Simulation summary

According to r2SCAN, Nb2CoRh5 (Amm2) (remark: metallic, and in good metals electrons carry most of the heat) has a bulk over shear modulus of 2.08, a longitudinal sound speed of 6.14 km/s, a transverse sound speed of 3.32 km/s, a mean sound speed of 3.71 km/s, a Debye temperature of 456 K and a minimum lattice thermal conductivity of 1.2 W/(m K).
According to r2SCAN, YAgO2 (P63/mmc) has a bulk over shear modulus of 3.79, a longitudinal sound speed of 5.21 km/s, a transverse sound speed of 2.30 km/s, a mean sound speed of 2.60 km/s, a Debye temperature of 304 K and a minimum lattice thermal conductivity of 0.84 W/(m K).
According to r²SCAN+U, UP2O7 (P1) has a bulk over shear modulus of 2.23, a longitudinal sound speed of 4.09 km/s, a transverse sound speed of 2.16 km/s, a mean sound speed of 2.42 km/s, a Debye temperature of 281 K and a minimum lattice thermal conductivity of 0.72 W/(m K).
At the r2SCAN level, Ba2MgGa3Sn4 (P-4m2) (remark: metallic, and in good metals electrons carry most of the heat) shows a bulk over shear modulus of 2.15, a longitudinal sound speed of 3.50 km/s, a transverse sound speed of 1.88 km/s, a mean sound speed of 2.09 km/s, a Debye temperature of 206 K and a minimum lattice thermal conductivity of 0.44 W/(m K).
At the r2SCAN level, antiperovskite Mn3InN (remark: metallic, and in good metals electrons carry most of the heat) shows a bulk over shear modulus of 1.63, a longitudinal sound speed of 5.12 km/s, a transverse sound speed of 2.97 km/s, a mean sound speed of 3.30 km/s, a Debye temperature of 410 K and a minimum lattice thermal conductivity of 1.1 W/(m K).
According to r2SCAN, LaNb2N3 (Immm) (remark: metallic, and in good metals electrons carry most of the heat) has a bulk over shear modulus of 1.78, a longitudinal sound speed of 7.20 km/s, a transverse sound speed of 4.08 km/s, a mean sound speed of 4.54 km/s, a Debye temperature of 572 K and a minimum lattice thermal conductivity of 1.5 W/(m K).
At the r2SCAN level, Na2SO4-III shows a bulk over shear modulus of 1.80, a longitudinal sound speed of 5.59 km/s, a transverse sound speed of 3.16 km/s, a mean sound speed of 3.51 km/s, a Debye temperature of 453 K and a minimum lattice thermal conductivity of 1.2 W/(m K).
At the r²SCAN+rVV10 level, K3Na2SnAs3 (Cmce) shows a bulk over shear modulus of 1.72, a longitudinal sound speed of 3.60 km/s, a transverse sound speed of 2.06 km/s, a mean sound speed of 2.29 km/s, a Debye temperature of 221 K and a minimum lattice thermal conductivity of 0.45 W/(m K).